amorphous InGaZnO₄ quenched at 3 K/ps, O atom (bonded to 2 In and 2 Ga; to 2 In and 1 Ga without the defect; 2.92 Å from the defect) at interstitial H (charge -1; as H on metal; nearest metals In at 1.8 Å, Ga at 2.7 Å, Zn at 2.9 Å, Ga at 2.9 Å and In at 2.9 Å) by DFT (r2SCAN) (remark: such values missed their lab check; a learned potential made the glass; usually not the lowest form at this charge; includes a lasting rearrangement of the glass) → ¹⁷O NMR quadrupolar coupling parameter C_Q -3.71 MHz, quadrupole asymmetry parameter η 0.54
In-Zn-O in the amorphous phase (In:Zn at. ratio 2:1), O atom (bonded to 3 In; 3.85 Å from the defect) at an O vacancy (charge 0; the missing O was bonded to 3 In; nearest metals In at 1.4 Å, In at 2.1 Å, In at 2.4 Å, In at 3.3 Å and In at 3.3 Å) by HSE06 on r2SCAN geometries (remark: such values missed their lab check; a learned potential made the glass) → ¹⁷O NMR quadrupolar coupling parameter C_Q 5.61 MHz
amorphous In-Ga-Zn-O (In:Ga:Zn = 3:1:2), O atom (of a hydroxyl; neighbours In at 2.16 Å (which has 6 O), In at 2.17 Å (6 O), Zn at 2.25 Å (5 O); H at 0.981 Å; 0.98 Å from the defect) at interstitial H (charge -1; as a hydroxyl; nearest metals Zn at 2.2 Å, In at 2.5 Å, In at 2.7 Å, Ga at 3.3 Å and Ga at 3.3 Å) by DFT (r2SCAN) (remark: such values missed their lab check; a learned potential made the glass; the structure isn't a minimum in HSE06; it may ionize in a larger cell; metals trap two of the electrons, and in HSE06 such forms are almost never as stable as charge +1; includes a lasting rearrangement of the glass) → ¹⁷O NMR quadrupolar coupling parameter C_Q -5.42 MHz, quadrupole asymmetry parameter η 0.67
Ga-Zn-O in the amorphous phase (Ga:Zn at. ratio 1:2), O atom (bonded to 3 Ga; 2.58 Å from the defect) at an O vacancy (charge 0; the missing O was bonded to 1 Ga and 2 Zn; nearest metals Ga at 1.5 Å, Zn at 1.6 Å, Zn at 2.0 Å, Ga at 3.1 Å and Zn at 3.6 Å) by DFT (r2SCAN) (remark: such values missed their lab check; a learned potential made the glass) → ¹⁷O NMR quadrupolar coupling parameter C_Q 4.48 MHz, quadrupole asymmetry parameter η 0.48
amorphous In-Ga-Zn-O (In:Ga:Zn = 2:3:1), O atom (bonded to 1 In and 2 Ga; 2.38 Å from the defect) at interstitial H (charge -1; as H on metal; nearest metals In at 1.8 Å, Ga at 1.8 Å, Zn at 2.8 Å, Ga at 3.0 Å and In at 3.1 Å) by DFT (r2SCAN) (remark: such values missed their lab check; a learned potential made the glass; usually not the lowest form at this charge) → ¹⁷O NMR quadrupolar coupling parameter C_Q 5.95 MHz, quadrupole asymmetry parameter η 0.64
amorphous In-Ga-Zn-O (In:Ga:Zn = 5:1:3), O atom (bonded to 2 In and 1 Ga; 2.92 Å from the defect) at an O vacancy holding two H (charge 0; as two H on metals; the missing O was bonded to 3 In and 1 Zn; nearest metals In at 1.9 Å, In at 2.5 Å, In at 2.5 Å, Zn at 2.6 Å and In at 3.6 Å) by HSE06 on r2SCAN geometries (remark: such values missed their lab check; a learned potential made the glass) → ¹⁷O NMR quadrupolar coupling parameter C_Q 5.00 MHz